{"compound": "delafossite LaCuO2", "space_group": "R-3m", "system": "(11-20) surface, 7.6 Å film", "method": "LAK", "remark": "doubtful: it includes the strain energy of another functional's geometry", "surface energy [J/m2]": 0.86}